{"formula": "hexagonal GaN(10-10) surface", "case": "5.5 Å slab", "xc": "DFT-PBEsol", "surface formation energy [J/m²]": 1.62}
{"formula": "TiWSi4", "sg": "F222", "case": "(110) surface, 6.1 Å film", "xc": "MACE-MPA-0 (machine-learned potential)", "surface formation energy [J/m²]": 2.36}
{"formula": "Ni3AgZn4", "sg": "Cmmm", "case": "(010) surface, 12.0 Å film", "xc": "DFT (LDA)", "remark": "doubtful: it includes the strain energy of another functional's geometry", "surface formation energy [J/m²]": 2.17}
{"formula": "zinc-blende GaP(110) surface", "sg": "F-43m, no. 216", "case": "15.6 Å slab", "experimental value": "surface energy = 1.9 J/m² (zinc-blende, (110) face)", "xc": "PBE+D3(BJ)", "surface formation energy [J/m²]": 1.01}
{"formula": "SSnTe(001) surface", "sg": "F-43m, no. 216", "case": "5.6 Å slab", "xc": "PET-MAD-S 1.6 (machine-learned potential)", "surface formation energy [J/m²]": 0.24}
{"formula": "SiSnTi2(100) surface", "sg": "Pmn2_1, no. 31", "case": "7.6 Å slab", "xc": "DFT-PBE", "surface formation energy [J/m²]": 1.37}
{"formula": "Cd2ZnS2Se", "sg": "I-4m2", "case": "(100) surface, 8.1 Å film", "xc": "PBE+D3", "remark": "doubtful: it includes the strain energy of another functional's geometry", "surface formation energy [J/m²]": 0.52}
{"formula": "N2OTi2(010) surface", "sg": "Cc, no. 9", "case": "10.2 Å slab", "xc": "DFT-r2SCAN", "surface formation energy [J/m²]": 1.44}
{"formula": "TiGeO4", "sg": "Pmn21", "case": "(100) surface, 7.3 Å film", "xc": "DFT-PBE", "remark": "doubtful: it includes the strain energy of another functional's geometry", "surface formation energy [J/m²]": 1.67}
{"formula": "PtCu2", "sg": "P-3m1", "case": "(11-20) surface, 5.4 Å film", "xc": "DFT-PBEsol", "remark": "doubtful: it includes the strain energy of another functional's geometry", "surface formation energy [J/m²]": 2.09}
{"formula": "NiAs-type AsTi(11-20) surface", "sg": "P6_3/mmc, no. 194", "case": "3.6 Å slab", "xc": "DFT-PBE", "remark": "doubtful: it includes the strain energy of another functional's geometry", "surface formation energy [J/m²]": 0.89}
{"formula": "pseudobrookite-type MgO5Ti2(001) surface", "case": "5.1 Å slab", "xc": "rigid-ion Morse (force field)", "surface formation energy [J/m²]": 1.44}
{"formula": "CoSi4Ti(010) surface", "sg": "Amm2, no. 38", "case": "6.9 Å slab", "xc": "MACE-MPA-0 (machine-learned potential)", "surface formation energy [J/m²]": 1.34}
{"formula": "zinc-blende InP(110) surface", "case": "12.6 Å slab", "experimental value": "surface energy = 0.86 J/m² ((110) face, fracture surface energy)", "xc": "PBE+D3", "remark": "doubtful: it includes the strain energy of another functional's geometry", "surface formation energy [J/m²]": 0.75}
{"formula": "N2TiZr(11-20) surface", "sg": "P-6m2, no. 187", "case": "6.2 Å slab", "xc": "PET-OMat-S (machine-learned potential)", "surface formation energy [J/m²]": 2.02}
{"formula": "B32 LiZn(111) surface", "case": "3.5 Å slab", "xc": "PET-OMat-S (machine-learned potential)", "surface formation energy [J/m²]": 1.12}